Relaxed structures from a DFT study of these cases:
- an O dangling bond (backed by one Si) with added H near the interface of amorphous SiO2 on monolayer MoS2
- an O dangling bond (backed by one Si) near the interface of amorphous SiO2 on monolayer MoS2

They can include metastable forms and reference structures, such as a clean host or a free molecule. Learned potentials proposed many of the starting structures, and made any amorphous part.

A periodic cell (H7Mo16O86S32Si41, charge -1), relaxed in HSE06+D3(BJ):
182
Lattice="12.6898 0 0 0 10.9897 0 0 0 22.2049" pbc="T T T"
S 0.843 0.014 1.631
S 4.013 0.018 1.629
S 7.187 0.015 1.625
S 10.362 0.006 1.621
S 2.429 2.768 1.626
S 5.605 2.763 1.626
S 8.78 2.757 1.621
S 11.95 2.763 1.619
S 0.845 5.517 1.627
S 4.014 5.508 1.628
S 7.192 5.503 1.623
S 10.367 5.512 1.621
S 5.603 8.259 1.626
S 8.783 8.263 1.624
S 11.94 8.251 1.632
S 2.432 8.259 1.654
Mo 0.845 1.848 3.16
Mo 7.193 1.847 3.161
Mo 10.364 1.842 3.157
Mo 4.017 1.851 3.16
Mo 2.429 4.596 3.166
Mo 5.603 4.593 3.161
Mo 8.785 4.59 3.155
Mo 11.947 4.599 3.156
Mo 0.835 7.34 3.173
Mo 4.021 7.335 3.165
Mo 7.2 7.34 3.15
Mo 10.36 7.339 3.166
Mo 2.43 10.098 3.173
Mo 5.601 10.094 3.164
Mo 8.773 10.083 3.16
Mo 11.946 10.082 3.162
S 0.837 0.02 4.706
S 4.017 0.029 4.7
S 7.191 0.018 4.7
S 10.355 0.004 4.686
S 2.429 2.763 4.701
S 5.606 2.763 4.7
S 8.784 2.76 4.698
S 11.949 2.772 4.676
S 0.836 5.507 4.707
S 4.018 5.506 4.703
S 7.199 5.508 4.692
S 10.361 5.507 4.698
S 5.618 8.248 4.681
S 2.429 8.258 4.705
S 8.771 8.251 4.698
S 11.939 8.255 4.712
H 4.892 8.644 6.923
O 10.923 1.508 7.189
O 4.596 9.407 7.422
H 10.875 0.608 7.515
O 10.924 4.079 7.657
O 10.9 6.785 7.678
H 10.222 7.989 7.687
O 9.662 8.906 7.694
O 0.55 2.751 7.86
O 7.181 9.822 7.974
Si 11.598 2.692 8.057
Si 5.657 10.084 8.434
O 5.216 0.651 8.545
Si 10.785 5.487 8.517
Si 8.426 9.009 8.674
O 3.049 2.177 8.777
Si 1.497 2.405 9.135
O 7.88 7.567 9.194
O 9.316 5.32 9.27
Si 4.502 1.802 9.407
O 5.472 3.081 9.409
O 6.6 5.35 9.471
O 11.383 2.353 9.653
O 11.973 5.286 9.66
O 0.9 1 9.75
Si 8.009 6.091 9.794
O 5.546 9.451 9.914
O 8.77 9.834 10.033
O 1.288 3.577 10.248
Si 5.51 4.459 10.24
O 4.021 5.069 10.219
Si 12.124 1.158 10.446
O 1.669 6.149 10.381
O 11.191 10.831 10.396
Si 0.546 4.99 10.573
O 3.839 7.587 10.62
O 4.338 1.436 10.976
Si 3.156 6.189 10.977
Si 9.681 10.708 10.98
O 9.064 1.226 11.102
Si 4.563 8.929 11.051
O 3.41 10.028 11.344
O 8.044 6.024 11.428
O 5.815 4.31 11.834
O 12.441 1.516 11.998
O 10.509 5.986 11.972
Si 3.716 0.448 12.076
O 9.139 3.642 12.197
O 0.173 5.066 12.178
Si 9.116 5.268 12.346
O 6.976 2.128 12.43
Si 8.597 2.13 12.354
O 5.47 8.727 12.385
O 0.701 10.091 12.492
O 9.7 10.079 12.487
O 2.364 1.113 12.643
O 3.126 5.982 12.599
O 12.446 7.648 12.727
Si 11.854 6.148 12.835
Si 0.827 0.68 12.858
Si 6.048 3.291 13.045
O 4.785 0.098 13.25
Si 0.647 8.781 13.425
Si 5.775 9.834 13.525
O 7.301 10.319 13.542
O 9.075 1.312 13.692
O 4.663 2.766 13.707
O 2.151 8.204 13.654
Si 8.861 10.682 13.74
O 8.874 5.571 13.911
Si 2.756 6.736 13.973
O 6.849 3.941 14.307
O 0.448 0.889 14.407
O 11.421 5.964 14.396
O 1.61 5.973 14.854
O 4.112 6.865 14.864
O 0.048 9.291 14.858
Si 9.93 6.025 15.033
O 5.47 9.16 14.953
O 9.385 10.064 15.124
Si 4.083 2.837 15.215
O 2.824 3.808 15.224
O 9.372 7.464 15.506
Si 0.288 10.74 15.539
O 3.616 1.391 15.749
Si 4.785 7.982 15.808
Si 6.774 3.699 15.902
Si 1.805 4.804 15.955
O 5.208 3.439 16.227
Si 9.27 8.897 16.224
O 9.949 5.009 16.291
O 7.613 2.376 16.351
O 0.515 3.927 16.442
O 1.656 10.703 16.389
O 11.79 0.225 16.48
O 3.638 8.658 16.726
O 7.389 4.926 16.77
O 5.919 7.405 16.833
Si 2.686 0.823 16.936
O 7.871 9.12 17.043
O 10.531 8.935 17.219
O 2.432 5.441 17.312
O 9.618 1.13 17.523
Si 8.865 4.914 17.485
O 1.882 2.02 17.656
Si 11.166 0.84 17.821
Si 8.371 2.106 17.767
Si 0.621 3.034 17.816
Si 6.674 8.4 17.888
O 3.624 0.057 17.999
Si 3.848 9.448 18.123
O 11.978 2.201 18.174
O 8.959 3.524 18.3
O 9.172 6.128 18.476
O 5.449 9.317 18.488
H 6.785 0.796 18.691
O 12.666 8.546 18.74
Si 11.144 9.102 18.702
O 7.354 1.541 18.886
Si 2.105 5.254 18.901
O 0.996 4.059 19.01
O 11.234 10.707 18.997
O 2.727 8.868 19.128
O 7.403 7.8 19.199
H 3.971 4.157 19.465
O 1.507 6.595 19.53
Si 8.874 7.231 19.62
Si 1.314 8.194 19.603
O 3.454 4.918 19.724
O 10.089 8.316 19.66
O 8.82 6.605 21.096
O 0.974 8.707 21.086
H 8.036 6.156 21.416
H 1.621 8.587 21.789

A periodic cell (H7Mo16O86S32Si41, net moment 1 μB), relaxed in HSE06+D3(BJ):
182
Lattice="12.6898 0 0 0 10.9897 0 0 0 22.2049" pbc="T T T"
S 3.946 0.115 1.546
S 7.118 0.113 1.544
S 10.297 0.105 1.543
S 2.363 2.866 1.546
S 5.54 2.862 1.547
S 8.714 2.857 1.547
S 11.884 2.861 1.543
S 0.776 0.11 1.55
S 0.781 5.612 1.551
S 3.951 5.604 1.553
S 7.125 5.599 1.556
S 10.303 5.606 1.554
S 11.875 8.348 1.558
S 2.373 8.352 1.583
S 5.539 8.352 1.552
S 8.716 8.355 1.55
Mo 0.781 1.944 3.082
Mo 3.951 1.948 3.079
Mo 7.126 1.944 3.084
Mo 10.298 1.94 3.081
Mo 2.365 4.692 3.09
Mo 5.537 4.688 3.089
Mo 8.718 4.685 3.087
Mo 11.885 4.694 3.084
Mo 0.773 7.436 3.096
Mo 3.957 7.429 3.093
Mo 7.135 7.436 3.083
Mo 10.294 7.436 3.094
Mo 2.365 10.196 3.093
Mo 5.534 10.192 3.084
Mo 8.704 10.182 3.079
Mo 11.881 10.182 3.088
S 0.775 0.117 4.628
S 3.949 0.13 4.617
S 7.121 0.114 4.62
S 10.281 0.102 4.603
S 2.365 2.857 4.622
S 5.538 2.856 4.623
S 8.716 2.853 4.624
S 11.887 2.865 4.602
S 0.775 5.603 4.631
S 3.953 5.6 4.63
S 7.13 5.603 4.622
S 10.297 5.6 4.625
S 5.548 8.349 4.606
S 2.366 8.357 4.627
S 8.707 8.357 4.625
S 11.878 8.354 4.633
H 4.811 8.903 6.72
O 11.277 1.31 7.093
O 4.559 9.617 7.312
H 10.7 0.614 7.411
H 11.868 6.862 7.478
O 9.61 9.297 7.627
O 11 3.919 7.671
O 11.024 6.611 7.85
O 0.677 2.722 7.922
Si 11.74 2.533 8.029
O 7.146 9.792 7.988
Si 5.609 10.071 8.44
Si 10.858 5.217 8.642
Si 8.383 9.056 8.72
O 5.323 0.633 8.763
O 3.128 2.108 8.878
O 8.091 7.516 9.071
Si 1.573 2.294 9.212
O 9.351 5.223 9.229
Si 4.583 1.825 9.541
O 5.521 3.125 9.462
O 6.648 5.393 9.492
O 11.412 2.183 9.597
O 0.943 0.87 9.74
O 12.01 5.055 9.768
Si 8.085 6.071 9.775
O 5.466 9.205 9.79
O 8.774 9.766 10.105
Si 5.568 4.503 10.295
O 4.098 5.149 10.27
Si 12.163 1.015 10.431
O 1.331 3.405 10.383
O 1.663 5.993 10.438
O 11.202 10.704 10.41
Si 0.595 4.811 10.712
O 3.632 7.641 10.767
Si 4.518 8.925 11.046
Si 9.707 10.661 11.041
O 9.107 1.185 11.121
O 4.417 1.554 11.127
Si 3.136 6.159 11.063
O 3.492 10.148 11.276
O 8.164 6.048 11.395
O 5.894 4.345 11.882
O 12.456 1.412 11.974
O 10.594 5.94 11.992
Si 3.761 0.495 12.145
O 9.175 3.626 12.176
O 0.202 4.945 12.296
O 5.49 8.755 12.333
O 7.007 2.127 12.422
Si 8.627 2.113 12.364
Si 9.182 5.25 12.354
O 0.778 10.027 12.513
O 9.723 10.048 12.542
O 2.373 1.107 12.681
O 3.115 5.898 12.669
O 12.553 7.568 12.75
Si 0.848 0.622 12.876
Si 11.912 6.094 12.904
Si 6.089 3.283 13.076
O 4.779 0.06 13.33
Si 0.717 8.727 13.464
Si 5.795 9.802 13.533
O 7.311 10.321 13.529
O 9.096 1.302 13.705
O 4.696 2.765 13.726
O 2.224 8.166 13.706
Si 8.866 10.674 13.781
O 8.905 5.56 13.904
Si 2.787 6.682 14.044
O 6.905 3.889 14.346
O 0.426 0.838 14.408
O 11.432 5.967 14.447
O 1.623 5.959 14.931
O 4.159 6.786 14.905
O 5.544 9.055 14.928
O 0.082 9.242 14.876
Si 9.929 6.019 15.061
Si 4.106 2.824 15.238
O 2.851 3.802 15.249
O 9.368 10.059 15.167
O 9.349 7.454 15.513
Si 0.3 10.699 15.557
O 3.63 1.376 15.756
Si 4.835 7.924 15.827
Si 6.803 3.651 15.944
Si 1.831 4.773 16.016
O 5.234 3.408 16.25
O 9.949 4.992 16.305
Si 9.257 8.877 16.257
O 7.635 2.328 16.4
O 1.679 10.684 16.386
O 11.804 0.174 16.502
O 0.541 3.892 16.488
O 3.686 8.644 16.704
O 7.406 4.884 16.811
Si 2.709 0.797 16.947
O 5.949 7.359 16.874
O 7.866 9.104 17.078
O 10.523 8.897 17.24
O 2.465 5.391 17.376
Si 8.885 4.881 17.516
O 9.643 1.083 17.565
O 1.911 1.987 17.684
Si 8.405 2.069 17.814
Si 11.193 0.791 17.852
Si 0.645 2.992 17.858
Si 6.686 8.366 17.932
O 3.648 0.021 18.001
Si 3.865 9.411 18.12
O 12.007 2.149 18.203
O 9.006 3.491 18.324
O 9.192 6.1 18.499
O 5.454 9.272 18.523
O 12.675 8.474 18.704
Si 11.162 9.052 18.713
H 6.824 0.777 18.77
O 7.396 1.524 18.949
Si 2.12 5.208 18.964
O 11.271 10.652 19.02
O 1.012 4.011 19.06
O 2.73 8.815 19.096
O 7.427 7.774 19.237
H 3.97 4.104 19.569
O 1.516 6.555 19.579
Si 8.898 7.198 19.648
Si 1.318 8.155 19.585
O 10.118 8.274 19.691
O 3.458 4.876 19.807
O 0.959 8.728 21.043
O 8.831 6.563 21.12
H 8.033 6.119 21.411
H 1.615 8.652 21.743

A periodic cell (H7Mo16O86S32Si41, charge +1), relaxed in HSE06+D3(BJ):
182
Lattice="12.6898 0 0 0 10.9897 0 0 0 22.2049" pbc="T T T"
S 0.753 0.226 2.013
S 3.936 0.234 2.043
S 10.249 0.229 2.028
S 2.354 2.996 2.012
S 8.671 3.004 2.042
S 11.852 2.993 2.001
S 0.756 5.743 2.023
S 2.346 8.478 2.041
S 11.842 8.472 2.044
S 7.083 0.246 2.061
S 5.514 3.007 2.05
S 3.938 5.738 2.054
S 7.091 5.757 2.094
S 10.252 5.755 2.05
S 5.53 8.473 2.088
S 8.667 8.473 2.143
Mo 0.763 2.069 3.532
Mo 3.924 2.076 3.568
Mo 7.09 2.086 3.588
Mo 10.271 2.072 3.553
Mo 2.336 4.818 3.568
Mo 5.507 4.818 3.611
Mo 8.685 4.82 3.601
Mo 11.855 4.825 3.55
Mo 0.752 7.568 3.571
Mo 3.917 7.565 3.594
Mo 10.299 7.559 3.63
Mo 2.336 10.317 3.568
Mo 5.504 10.318 3.607
Mo 8.673 10.349 3.612
Mo 11.855 10.314 3.562
Mo 7.076 7.552 3.676
S 11.88 2.989 5.033
S 0.752 0.256 5.093
S 3.9 0.258 5.116
S 7.076 0.285 5.133
S 10.275 0.252 5.08
S 2.33 2.982 5.091
S 5.493 2.979 5.13
S 8.7 2.978 5.122
S 0.748 5.728 5.104
S 3.9 5.728 5.132
S 10.287 5.705 5.117
S 2.322 8.49 5.112
S 5.464 8.483 5.141
S 8.723 8.519 5.137
S 11.895 8.504 5.126
S 7.093 5.692 5.171
O 8.97 8.55 6.712
O 11.192 1.409 7.306
O 11.037 4.093 7.656
O 4.144 9.345 7.749
O 6.843 9.571 7.692
H 10.565 0.858 7.774
O 0.675 2.842 7.864
O 11.15 6.815 7.917
H 3.933 8.431 7.944
H 12.024 7.203 7.96
Si 11.749 2.714 8.078
Si 8.204 8.879 8.193
O 5.263 0.591 8.415
Si 5.459 9.986 8.436
Si 10.941 5.383 8.641
O 3.134 2.136 8.676
O 8.008 7.519 9.008
Si 1.609 2.361 9.109
O 9.057 9.887 9.117
O 9.418 5.338 9.159
Si 4.59 1.766 9.293
O 5.582 3.028 9.253
O 6.711 5.314 9.359
O 0.94 0.958 9.63
O 11.475 2.412 9.664
O 12.127 5.175 9.706
Si 8.092 6.063 9.716
O 5.681 9.42 9.929
Si 5.619 4.391 10.113
O 4.143 5.025 10.066
O 11.2 10.83 10.139
Si 12.171 1.112 10.348
O 1.445 3.471 10.288
O 1.776 6.059 10.303
O 3.908 7.543 10.394
Si 9.622 10.621 10.463
O 8.915 1.095 10.64
Si 0.718 4.876 10.626
O 4.437 1.381 10.847
Si 3.286 6.133 10.852
Si 4.592 8.857 10.98
O 3.45 9.98 11.164
O 8.191 5.984 11.33
O 5.934 4.217 11.69
Si 3.765 0.392 11.924
O 12.454 1.382 11.907
O 9.144 3.48 11.892
O 10.639 5.76 11.893
O 9.425 9.811 11.862
Si 8.6 1.952 12.003
O 7.002 1.981 12.241
O 0.332 4.974 12.202
Si 9.211 5.084 12.221
O 5.399 8.576 12.344
O 0.742 9.981 12.341
O 2.393 1.055 12.419
O 3.296 5.941 12.459
O 12.475 7.538 12.648
Si 0.891 0.565 12.725
Si 11.938 6.022 12.815
Si 6.106 3.158 12.893
O 4.8 0.007 13.104
O 9.211 1.034 13.211
Si 0.711 8.681 13.299
O 7.293 10.177 13.326
Si 8.88 10.422 13.298
Si 5.763 9.738 13.425
O 4.699 2.652 13.509
O 2.23 8.124 13.458
O 8.986 5.289 13.795
Si 2.85 6.675 13.835
O 6.902 3.784 14.155
O 0.604 0.784 14.278
O 11.478 5.832 14.355
O 9.526 9.759 14.617
O 1.675 5.917 14.671
O 4.183 6.807 14.746
O 0.148 9.198 14.734
O 5.474 9.142 14.875
Si 4.09 2.738 15.015
O 2.851 3.734 14.969
Si 9.968 5.829 14.958
O 9.367 7.268 15.36
Si 0.353 10.655 15.413
O 3.587 1.303 15.545
Si 4.834 7.918 15.71
Si 6.783 3.563 15.755
Si 1.856 4.717 15.752
Si 9.358 8.781 15.911
O 5.205 3.331 16.037
O 11.784 0.185 16.225
O 7.592 2.225 16.201
O 0.556 3.855 16.228
O 9.968 4.856 16.242
O 1.662 10.627 16.346
O 7.397 4.788 16.625
O 3.68 8.564 16.637
O 6.019 7.364 16.677
O 7.965 9.117 16.707
Si 2.714 0.773 16.798
O 10.621 8.864 16.912
O 2.512 5.324 17.104
O 9.637 1.029 17.319
Si 8.841 4.756 17.406
O 1.931 1.995 17.499
Si 11.193 0.776 17.595
Si 8.35 1.934 17.614
Si 0.643 2.986 17.62
Si 6.802 8.429 17.641
O 3.703 0.035 17.832
O 12.005 2.135 17.955
Si 3.944 9.43 17.982
O 8.892 3.352 18.198
O 5.574 9.347 18.25
O 9.121 5.936 18.443
Si 11.255 9.017 18.402
H 6.735 0.601 18.465
O 0.105 8.505 18.48
O 7.359 1.286 18.708
Si 2.157 5.179 18.692
O 11.304 10.614 18.737
O 0.987 4.04 18.8
O 7.564 7.878 18.945
O 2.844 8.873 19.035
H 3.985 4.027 19.244
O 1.629 6.562 19.293
Si 8.96 7.202 19.433
Si 1.413 8.153 19.395
O 10.248 8.184 19.365
O 3.479 4.785 19.536
O 1.01 8.599 20.899
O 8.851 6.773 20.987
H 8.108 6.228 21.243
H 1.7 8.624 21.561

A periodic cell (H7Mo16O86S32Si41, net moment 1 μB), relaxed in HSE06+D3(BJ):
182
Lattice="12.6898 0 0 0 10.9897 0 0 0 22.2049" pbc="T T T"
S 0.765 0.162 1.804
S 3.936 0.166 1.819
S 7.099 0.163 1.824
S 10.272 0.152 1.805
S 2.354 2.921 1.804
S 5.521 2.918 1.819
S 8.689 2.91 1.81
S 11.866 2.914 1.795
S 0.764 5.667 1.806
S 3.938 5.663 1.821
S 7.106 5.663 1.83
S 10.273 5.67 1.817
S 2.353 8.41 1.83
S 5.528 8.408 1.832
S 8.691 8.405 1.83
S 11.855 8.401 1.817
Mo 0.768 1.998 3.333
Mo 3.933 2.002 3.348
Mo 10.282 1.992 3.336
Mo 2.345 4.747 3.349
Mo 11.866 4.75 3.335
Mo 11.868 10.238 3.342
Mo 7.105 1.999 3.353
Mo 5.519 4.742 3.361
Mo 8.698 4.736 3.353
Mo 0.757 7.492 3.351
Mo 3.937 7.491 3.359
Mo 7.111 7.489 3.377
Mo 10.28 7.494 3.373
Mo 2.347 10.248 3.354
Mo 5.514 10.245 3.366
Mo 8.688 10.236 3.363
S 11.874 2.919 4.841
S 0.758 0.176 4.884
S 3.923 0.181 4.893
S 7.098 0.182 4.893
S 10.28 0.161 4.86
S 2.343 2.913 4.881
S 5.516 2.909 4.894
S 8.704 2.902 4.889
S 7.112 5.641 4.899
S 10.282 5.642 4.88
S 0.755 5.658 4.887
S 3.927 5.657 4.896
S 2.341 8.412 4.888
S 5.514 8.406 4.889
S 8.703 8.418 4.889
S 11.879 8.418 4.891
O 11.045 1.465 7.228
O 9.348 8.595 7.23
H 10.493 7.415 7.526
H 4.206 8.408 7.59
O 4.287 9.361 7.604
H 10.695 0.708 7.699
O 10.968 4.083 7.671
O 11.189 6.757 7.759
O 6.966 9.633 7.782
O 0.605 2.799 7.855
Si 11.668 2.696 8.068
O 5.228 0.612 8.435
Si 8.293 8.91 8.403
Si 5.529 10.014 8.413
Si 10.884 5.431 8.59
O 3.092 2.162 8.71
Si 1.555 2.387 9.112
O 9.385 5.422 9.213
O 7.871 7.582 9.243
Si 4.544 1.766 9.327
O 5.533 3.032 9.328
O 6.686 5.295 9.437
O 8.926 9.913 9.512
O 0.93 0.982 9.688
O 11.431 2.373 9.658
O 12.057 5.233 9.693
Si 8.043 6.094 9.807
O 5.606 9.468 9.929
O 4.098 5.032 10.142
Si 5.576 4.397 10.182
O 1.37 3.527 10.26
O 1.742 6.103 10.345
O 11.213 10.827 10.282
Si 12.162 1.134 10.405
O 3.908 7.549 10.495
Si 0.647 4.938 10.604
Si 9.652 10.665 10.712
O 9.001 1.161 10.891
O 4.383 1.374 10.885
Si 3.244 6.153 10.913
Si 4.585 8.888 11.019
O 3.418 9.976 11.276
O 8.125 5.963 11.425
O 5.874 4.233 11.768
Si 3.742 0.403 11.992
O 12.464 1.454 11.959
O 10.587 5.856 11.962
O 9.172 3.537 12.082
Si 8.617 2.022 12.211
O 0.273 5.02 12.194
O 9.54 9.914 12.156
Si 9.184 5.151 12.327
O 7.007 2.042 12.377
O 5.447 8.645 12.368
O 0.725 10.034 12.428
O 2.39 1.079 12.535
O 3.234 5.961 12.528
O 12.464 7.588 12.707
Si 0.869 0.62 12.8
Si 11.914 6.075 12.846
Si 6.088 3.216 12.99
O 4.805 0.053 13.165
Si 0.689 8.727 13.372
O 9.169 1.142 13.476
Si 5.768 9.781 13.483
O 7.3 10.232 13.473
Si 8.882 10.523 13.525
O 4.697 2.699 13.635
O 2.199 8.155 13.562
O 8.963 5.398 13.899
Si 2.814 6.696 13.904
O 6.88 3.882 14.242
O 0.537 0.834 14.353
O 11.481 5.88 14.401
O 1.653 5.926 14.755
O 4.151 6.827 14.817
O 0.113 9.24 14.808
O 5.442 9.158 14.922
O 9.493 9.873 14.862
Si 9.986 5.902 15.035
Si 4.11 2.783 15.143
O 2.859 3.763 15.124
O 9.399 7.336 15.476
Si 0.339 10.693 15.486
O 3.63 1.342 15.679
Si 6.801 3.639 15.84
Si 4.806 7.945 15.77
Si 1.84 4.755 15.86
Si 9.339 8.823 16.083
O 5.232 3.387 16.156
O 7.629 2.304 16.268
O 0.549 3.88 16.342
O 9.999 4.913 16.311
O 11.809 0.198 16.371
O 1.682 10.656 16.372
O 7.425 4.856 16.716
O 3.66 8.589 16.711
O 5.982 7.383 16.751
Si 2.716 0.788 16.887
O 7.935 9.116 16.877
O 10.595 8.899 17.088
O 2.468 5.395 17.214
O 9.64 1.063 17.42
Si 8.88 4.816 17.478
O 1.914 1.995 17.594
Si 11.192 0.803 17.72
Si 8.37 2.002 17.687
Si 0.642 3.003 17.727
Si 6.753 8.408 17.764
O 3.671 0.032 17.941
O 11.997 2.167 18.076
Si 3.907 9.424 18.076
O 8.932 3.412 18.271
O 5.528 9.323 18.377
H 6.752 0.677 18.539
O 9.174 6 18.51
O 0.058 8.529 18.641
Si 11.215 9.059 18.575
O 7.353 1.384 18.775
Si 2.138 5.216 18.803
O 1.002 4.045 18.913
O 11.28 10.662 18.887
O 7.499 7.825 19.067
O 2.804 8.86 19.117
H 4.008 4.109 19.316
O 1.576 6.57 19.436
Si 8.93 7.212 19.549
Si 1.377 8.166 19.531
O 10.182 8.248 19.532
O 3.483 4.847 19.622
O 1 8.636 21.027
O 8.825 6.722 21.08
H 8.053 6.231 21.358
H 1.659 8.57 21.722
